Ru(CH2CHCH2)2(cod) adsorbed on Ru(0001) precovered with 7.5 NH per nm² (1.59 nm² cell, cod: 1,5-cyclooctadiene) was studied in optB88-vdW//rev-vdW-DF2 (remark: the same calculation in rev-vdW-DF2 missed its lab check on clean surfaces; the layer has a lower arrangement that the search missed), where its adsorption energy (negative if bound) equals -1.06 eV.
Within r2SCAN+rVV10, NH2 adsorbed on GaAs(110), with one OH on each top Ga and one H on each top As (coverage 0.74 per nm², intact) (remark: not checked against measurements; the surface is metastable, as it has a lower form; at best metastable, as a reacted form is lower in r2SCAN+rVV10; a bond of the surface opens) is found to have an adsorption energy (negative if bound) of -1.10 eV.
SiMe3Cl adsorbed on bare Ge(111), with adatoms and rest atoms (2×2) (coverage 0.60 per nm², intact) was studied in HSE06-D3//r2SCAN+rVV10 (remark: the same calculation in r2SCAN+rVV10 missed its lab check), where its adsorption energy (negative if bound) equals -0.60 eV.
Rh(hfac)(CO)2 adsorbed on Rh(111) precovered with 2.5 I per nm² (1.57 nm² cell, hfac: hexafluoroacetylacetonate) was studied in rev-vdW-DF2 (remark: this method missed its lab check on clean surfaces), where its adsorption energy (negative if bound) equals -3.28 eV and its change in adsorption energy from the clean surface (positive if weaker) equals 0.10 eV.
atomic I adsorbed on Si-terminated IrSi(011) (axes b < a < c) precovered with 7.6 Si per nm² (1.57 nm² cell) was studied in r2SCAN+rVV10//rev-vdW-DF2 (remark: the same calculation in rev-vdW-DF2 missed its lab check on clean surfaces; the surface itself rearranges), where its adsorption energy (negative if bound) equals -2.69 eV and its change in adsorption energy from the clean surface (positive if weaker) equals -0.01 eV.
Within RPBE-D3//r2SCAN+rVV10, aniline adsorbed on fluorinated anatase TiO2(001), with 4.7 terminal F per nm² (coverage 0.78 per nm², intact) (remark: not checked against measurements; the real surface's reconstruction is left out) is found to have an adsorption energy (negative if bound) of -1.13 eV.
Within RPBE//rev-vdW-DF2, Mo(CH2CHCH2)Cp(CO)2 adsorbed on Mo(321) precovered with 1.8 CH2CHCH2 per nm² (1.67 nm² cell) (remark: the same calculation in rev-vdW-DF2 missed its lab check on clean surfaces; the layer rearranges into a higher form than its reference, and a lower one may exist; an adsorbate's ring lies on the surface, and has nearly left its metal; the search may have missed a lower arrangement of the layer) is found to have an adsorption energy (negative if bound) of -1.25 eV.
MoF₆(ads) on bare β-phase Si₃N₄(0001) (coverage 0.67 per nm², intact) was studied in rev-vdW-DF2//r2SCAN+rVV10 (remark: not checked against measurements; partly dissociated, with a bond stretched by over 18%; the gap nearly closes, so it's sensitive to the cell and method; the surface is metastable, as it has a lower form; at best metastable, as a reacted form is lower in r2SCAN+rVV10), where its adsorption energy (negative if bound) equals -1.50 eV.
Ru(acac)3 adsorbed on Al-terminated RuAl(100) precovered with 14.9 Al per nm² (1.61 nm² cell, acac: acetylacetonate) was studied in optB88-vdW//rev-vdW-DF2 (remark: the same calculation in rev-vdW-DF2 missed its lab check on clean surfaces; the layer is metastable), where its adsorption energy (negative if bound) equals -4.26 eV.
Within RPBE-D3//r2SCAN+rVV10, AsH₃ on hydroxylated monoclinic HfO₂(001) with 7.6 bridging OH per nm² (coverage 0.95 per nm², intact) (remark: not checked against measurements) is found to have an adsorption energy (negative if bound) of -0.35 eV.
SiH₂Cl₂ on bare (unpassivated) zincblende ZnS(110) (coverage 0.82 per nm², intact) was studied in r2SCAN+rVV10 (remark: this method missed its lab check), where its adsorption energy (negative if bound) equals -0.62 eV.